Calculated properties

- intermetallic Y2Co2Zn (space group P4/mbm), Ga_{Zn} defect, sublattice concentration 1/6: HISS (remark: doubtful: it relaxed to a cell whose proportions differ from the given one's by over 8%) density of states N(E) averaged over approximately EF ± 0.4 eV 0.346 states/eV per atom, spin polarization near the Fermi level 18.77 %, net spin magnetic moment per cell 10.01 Bohr magnetons, maximum atom-resolved spin moment 1.767 Bohr magnetons
- intermetallic SrCa3Zn(010) surface (space group Cm), 4.1-Å-thick slab: AM05 work function Φ 1.3 eV
- Ba3AgAu3In2 (space group Cm): r2SCAN ΔHf -0.6 eV atom⁻¹
- intermetallic PtAuGa2, slab cut parallel to the (110) plane, roughly 9 angstroms thick, using the ordered phase's crystallographic axes: PBEsol lattice constant a 5.836 Å, unit-cell parameter b 7.268 Å, mean distance to the closest neighbouring atom 2.492 Å, thickness excluding van der Waals radii 7.643 Å
- copper tantalum antimonide CuTa2Sb3 (space group P-4m2): r2SCAN volume 20 Å3/atom
- IrIn6Se2S (space group P1): HSE06 density of states N(E) averaged over approximately EF ± 0.4 eV 0.176 states/eV per atom
- potassium sodium mercury arsenide K2Na2HgAs2 (space group R-3m), (11-20)-oriented surface, 8.0-Å-thick slab: r²SCAN+D3(BJ)-ATM electron affinity χ 2.4 eV
- AsSnTe3 (space group R3m), 2D form, N = 2 layers: LDA density of states N(E) averaged over approximately EF ± 0.2 eV 0.475 states/eV per atom
- intermetallic SrTiSn3(11-20) surface (space group P6_3/mmc), 10.4-Å-thick slab: r²SCAN+SOC density of states N(E) averaged over approximately EF ± 0.2 eV 0.664 states/eV per atom
- hafnium vanadium oxide HfVO4 (space group C2/m), (100)-oriented surface, 12.1-Å-thick slab: r2SCAN computed electronic band gap 0.9 eV
- IrCoNi4Al6 (space group Fmm2), Zn substituting for Al (next to 6 Al, 2 Co, 2 Ir and 4 Ni), 1 in 12: HSE06 density of states N(E) averaged over approximately EF ± 0.4 eV 0.294 states/eV per atom
- scandium bismuth selenide ScBiSe3 (space group R3m), Ti_{Sc} defect, 25% Ti doping: HSE06+D3(BJ) (remark: doubtful: the run may have ended in a false, metastable or unconverged electronic or spin state) computed largest energy gap near the Fermi level 0.645 eV, computed HOMO-LUMO energy gap ΔEHL 0.000 eV
- Hg3SSe2(010) surface (space group Cc), 19.3-Å-thick slab: LDA (remark: doubtful: the gap is so narrow that the bands may be crossed or inverted) computed electronic band gap 0.0 eV
- rubidium potassium gold antimonide RbKAuSb (space group Ama2), H_{i}^{0} defect, 32-atom supercell: r²SCAN+D3(BJ) net spin magnetic moment per cell 1 Bohr magnetons, maximum atom-resolved spin moment 0.151 Bohr magnetons
- lanthanum molybdenum oxide La2MoO6 (space group I4_1/acd), Co_{Mo} defect, sublattice concentration 1/4: r²SCAN+rVV10 net spin magnetic moment per cell 3 Bohr magnetons, maximum atom-resolved spin moment 1.723 Bohr magnetons
- AuO8RbS2 (space group P-1), Cu_{i}^{0} defect, 36-atom supercell: LDA net spin magnetic moment per cell 0.999 Bohr magnetons, maximum atom-resolved spin moment 0.482 Bohr magnetons